CuPd (110) on rhombohedral trifluoride-type AlF3 (10−10) by r²SCAN+rVV10 with HSE06 band edges -> Φ_Bn 2.72 eV
I4/mcm CuAl2(101) on Fm-3m HfN(100) by r²SCAN+rVV10 -> interface separation energy 1.90 J/m², minimum interfacial distance 2.23 Å, work function difference (CuAl2 minus HfN) 2.50 eV
β-Al0.25Ga1.75O3/β-Al1.5In0.5O3 on β-Ga2O3(001) by a dielectric-dependent hybrid + spin-orbit coupling (remark: this method failed a lab check: barrier for holes) -> valence band offset ΔE_v (positive if lower in β-Al1.5In0.5O3) 0.291 eV
PbTiO3/SrHfxGe1−xO3 (x = 0.75) heterojunction, strained to SrTiO3 (001) by a dielectric-dependent hybrid + spin-orbit coupling (remark: this method failed a lab check: barrier for electrons) -> conduction band offset ΔE_c (positive if lower in PbTiO3) 2.676 eV
NbAu2 (10-11) [P6/mmm] deposited on ZnSb2O6 (100) [P42/mnm] by r²SCAN+rVV10 (remark: this method failed a lab check: work of separation) -> interface separation energy 2.75 J/m²
ZnSnAs2 (110) [I-42d] on top of InP (110) [F-43m] by r²SCAN+rVV10 (remark: not checked against measurements) -> valence band offset ΔE_v (positive if lower in InP) 0.49 eV, conduction band offset ΔE_c (positive if lower in InP) -0.29 eV
Fe3C (110) [Pnma]/KNdS2 (10-14) [R-3m] Schottky contact by r²SCAN+rVV10 with HSE06 band edges (remark: this method failed a lab check: a barrier's change between two metals on one substrate; 4f levels left out) -> Φ_Bn 0.84 eV, Φ_Bp 2.24 eV
SrHfxTi1−xO3 (x = 0.25)/LaxBi1−xScO3 (x = 0.5) heterojunction, strained to BaTiO3 (001) by a dielectric-dependent hybrid + spin-orbit coupling -> valence band offset ΔE_v (positive if lower in La0.5Bi0.5ScO3) -0.733 eV, theoretical band gap E_g of SrHf0.25Ti0.75O3 3.686 eV, theoretical band gap E_g of La0.5Bi0.5ScO3 3.818 eV